Simulation summary

GaAl4P3As2 [Imm2], (100)-oriented surface, film 7.9 angstroms in thickness
functional: PBE0@PBE
calculated E_g (direct): 2.687 eV

Ga3PAs2 [Imm2]
functional: hybrid DFT (HSE06)
calculated E_g (direct): 1.526 eV

cubic Cs2SnBr6, (111)-oriented surface, film 18.7 angstroms in thickness
functional: HSE06@PBE
calculated E_g (direct): 2.528 eV

rutile (TiO2), (110)-oriented surface, film 6.5 angstroms in thickness
functional: DFT-PBEsol
calculated E_g (direct): 2.366 eV
experiment: bulk TiO2 (rutile, P42/mnm): smallest direct gap = 3.2 eV

SnCSi [P3m1], (11-20)-oriented surface, film 7.3 angstroms in thickness
functional: hybrid DFT (HSE06)
remark: doubtful: the step to a band edge, which was taken from another method's bands, may not hold here
calculated E_g (direct): 0.856 eV

YSc2AlN4 [C2/m], (010)-oriented surface, film 4.8 angstroms in thickness
functional: DFT-PBEsol
calculated E_g (direct): 0.464 eV

InGaAlN3 [P21]
functional: HSE06@PBE
calculated E_g (direct): 2.863 eV

Ba2ZnO3 [C2/c], (001) surface, 6.2 Å film
functional: DFT (LDA)
calculated E_g (direct): 2.346 eV

SnSSe [Pm]
functional: HSE06@PBE
calculated E_g (direct): 1.613 eV

Sb2AsS2 [C2/m], (110)-oriented surface, film 11.0 angstroms in thickness
functional: revPBE+D3(BJ)
calculated E_g (direct): 0.564 eV

chalcopyrite CuInSe2 [I-42d], (110) surface, 4.1 Å film
functional: DFT-PBE
calculated E_g (direct): 1.414 eV
experiment: bulk CuInSe2 (chalcopyrite, I-42d): band gap = 1.01 eV (300 K)

periclase (MgO)
functional: HSE06@PBE
calculated E_g (direct): 6.238 eV
experiment: band gap = 7.8 eV (magnesia)

GeSc2SeTe3 [Imm2]
functional: HSEsol
remark: doubtful: the step to a band edge, which was taken from another method's bands, may not hold here
calculated E_g (direct): 0.758 eV

Y2SSe2 [P-6m2]
functional: HSE06@PBE
calculated E_g (direct): 2.648 eV

InGaSe2 [P3m1], two-dimensional crystal, 2 ML
functional: PBE+D3(BJ)
calculated E_g (direct): 1.085 eV

InAlN2, thin (010)-oriented layer, film thickness ~12 Å, plane indexed on the ordered lattice, Y replacing the outermost In atoms
functional: HSE06@PBE
calculated E_g (direct): 1.930 eV